[LDA] ordered WS1.25Te0.75 (Pm), at p = 3 GPa: calculated smallest valence-to-conduction band gap at the same k-point = 0.645 eV
[PBE+U] Li2AgVF6 (P21/c): unit cell dimension a = 5.523 Å, cell length b = 5.310 Å, c lattice constant = 9.895 Å, β angle of the conventional unit cell = 120.7 deg